DFT results

r2SCAN run on Ag5In2Mn in Pmm2, (201) surface finished: surface formation energy = 0.8 J m-2